With r2SCAN+rVV10, we obtain for Pm-3m ScAl3(100) on I41/amd Mg2NF(100), fit 3 (remark: this method failed a lab check: work of separation) a work of separation of 1.32 J/m².
With r2SCAN meta-GGA, we obtain for amorphous Hf0.8Zr0.2O1.22N0.52 on 4H-SiC (remark: a learned potential made the glass) an insulator density of 8.61 g/cm³ and an insulator's optical permittivity of 5.11.
With r2SCAN+rVV10 with HSE06 band edges, we obtain for monolayer Bi₂Te₂S stacked on monolayer PtSe₂ an electron barrier from the lower sheet into the upper of -0.786 eV.
Calculations on Ni₂Ge(100) [Pnma] with a Pt(110) [Fm3̄m] overlayer with r2SCAN+rVV10 yield a work of separation of 4.30 J/m², a shortest distance across of 2.41 Å and a contact potential of 0.571 eV.
Calculations on Zr(0001) [P6₃/mmc] with a Cu₃Sn(100) [Pmmn] overlayer with r2SCAN+rVV10 yield a work of separation of 3.44 J/m², a shortest distance across of 2.72 Å and a contact potential of 0.327 eV.
With r2SCAN+rVV10, we obtain for Y₂MoO₆(010) [C2/c] with a Ta(110) [Im3̄m] overlayer a shortest distance across of 1.95 Å and an interface dipole of 0.137 eV.
With r2SCAN+rVV10 with HSE06 band edges, we obtain for a MoS₂(0001) [P6₃/mmc]/BaSiO₃(001) [P2₁2₁2₁] stack a valence offset (film less substrate) of 1.22 eV and a conduction offset (film less substrate) of -3.79 eV.
Calculations on Au(001) on MoC(10−10) (tungsten carbide structure) with r2SCAN+rVV10 yield a work of separation of 2.70 J/m², a work of adhesion (at most twice the metal's surface energy) of 2.70 J/m², a contact angle of 20.5 degrees and a spacing of 1.95 Å.